Cs2SiH2F4(010) surface (C2/m), 5.9 Å film; N12-SX; computed VBM–CBM gap: 5.06 eV
CuBO2 (I-42d), Al replacing B, 1 in 10; HSE06 hybrid DFT (remark: doubtful: it includes the strain energy of another functional's geometry); energy of substitution: -1.64 eV
InAlAs2(11-20) surface (P3m1), 12.4 Å film; DFT (PBEsol); E_vac − E_CBM: 4.04 eV
L12 TiPt3 (Pm-3m), Zr substituting for Ti, 12.5% Zr; HISS; average DOS within approximately ±0.4 eV of the Fermi level: 0.268 states/eV per atom
SiBiTe3 (P-31m); HSE06+D3; electron band mass: 0.25 m₀
AuCoF6 (P-1), two-dimensional structure, 3 layers; HSE06 hybrid DFT; E_vac − E_CBM: 6.97 eV
Ti3Cr2N5(001) surface (Immm), 7.3 Å film; r2SCAN meta-GGA; average DOS within approximately ±0.2 eV of the Fermi level: 0.332 states/eV per atom; spin polarization near EF: -41.76 %; maximum atom-resolved spin moment: 2.575 μB
Hf4Ta3MoGe4 (Pm); MACE-MPA-0 (machine-learned potential); bulk elastic modulus: 181 GPa